{"formula": "Mg2In2S5 (magnesium indium sulfide)", "sg": "No. 164", "xc": "HSE06 hybrid DFT", "calculated energy band gap [eV]": 2.16}
{"formula": "K4UO5", "sg": "P-1", "xc": "r2SCAN meta-GGA", "calculated energy band gap [eV]": 2.41}
{"formula": "La2PdPt3Sb4 (lanthanum palladium platinum antimonide)", "sg": "No. 115", "xc": "HSE06 hybrid DFT", "calculated energy band gap [eV]": 0.00}
{"formula": "NaAcFeH6", "sg": "P3m1", "xc": "HSE06 hybrid DFT", "calculated energy band gap [eV]": 2.94}